Simulation summary

At the r2SCAN with independent particles and HSE06's gap level, CsYCdSe3 (space group Cmcm) shows an ε_∞ (IPA) of 5.19, a V_d of 11.4, a variation of the optical absorption onset with polarisation of 0.08 eV, a photovoltaic efficiency limit for an absorber thickness of 500 nm of 2.9 % and an abs. coeff. (589 nm) of 0.00 per μm.

According to r2SCAN+rVV10 with independent particles and HSE06's gap, RbAuCl₃ (space group C2/m) has an ε_∞ (IPA) of 8.24 and a variation of the optical absorption onset with polarisation of 0.93 eV.

According to r2SCAN with independent particles and vdW-DF-cx's gap, RaHgTeS (space group Cmc2₁) has an ε_∞ (IPA) of 9.05 and a variation of the optical absorption onset with polarisation of 0.50 eV.

At the r2SCAN+rVV10 with independent particles and HSE06's gap level, ordered SiI₀.₅Cl₀.₅ (space group P3m1) shows an ε_∞ (IPA) of 5.70, a variation of the optical absorption onset with polarisation of 1.49 eV, a photovoltaic efficiency limit for an absorber thickness of 500 nm of 21.9 % and an abs. coeff. (589 nm) of 1.27 per μm.